Crystal & Space group & Case & Functional & Result \\
\hline
HfNb₂Te₆ & C2/m & 2D sheet, 1 ML & r²SCAN+D3(BJ) & WF 4.9 eV \\
Nb₃ReSe₈ & Cm & 2D sheet, 1 ML & rVV10 & cleavage energy 0.5 J/m2 \\